[DFT (PBEsol)] rhombohedral CaCrBr6 [R-3, rhombohedral]: formation enthalpy = -1.2 eV/atom